We ran HSE06+D3 on Sn$_2$Na$_4$Sb$_2$IBr (space group R3m) and found that its average volume per atom is 29 Å³/atom.
We ran r²SCAN on Li$_2$BC (space group P-6m2) and found that its average volume per atom is 10 Å³/atom.
We ran r2SCANh on LaSiN2F (space group C2221) and found that its average volume per atom is 14 Å³/atom.
We ran r²SCAN on YbIr4Ge2P10 (space group C2/m) and found that its average volume per atom is 16 Å³/atom.
We ran GGA-PBEsol on Pd$_6$Ca$_2$P (space group Fm-3m) and found that its average volume per atom is 17 Å³/atom.
We ran r2SCAN+rVV10 on LaTe$_3$ (space group Cmcm) and found that its average volume per atom is 32 Å³/atom.
We ran r2SCAN+rVV10 on CdGeAs$_2$ (space group Pna2$_1$) and found that its average volume per atom is 25 Å³/atom.
We ran r²SCAN on Mn3Co4As4 (space group R3m) and found that its average volume per atom is 15 Å³/atom.
We ran r²SCAN on GdBiFe2O6 (space group Pmc21) and found that its average volume per atom is 12 Å³/atom.
We ran r2SCAN+rVV10 on Bi$_2$SnCs$_5$P (space group P2$_1$/c) and found that its average volume per atom is 44 Å³/atom.
We ran r2SCAN+rVV10 on Bi4CdS7 (space group P-3m1) and found that its average volume per atom is 25 Å³/atom.
We ran r²SCAN on Zr$_5$C$_3$As$_2$ (space group R-3m) and found that its average volume per atom is 16 Å³/atom.
We ran HSE06 on V$_2$Sr$_2$BaO$_8$ (space group R-3m) and found that its average volume per atom is 15 Å³/atom.
We ran r2SCAN+rVV10 on Ca$_2$O$_2$F$_2$ (space group C2/m) and found that its average volume per atom is 13 Å³/atom.
When Ba2GaO2N (space group C2/c) is calculated with r²SCAN, the average volume per atom is 18 Å³/atom.
When CrAl$_3$Mg$_2$S$_8$ (space group R-3m) is calculated with r²SCAN, the average volume per atom is 19 Å³/atom.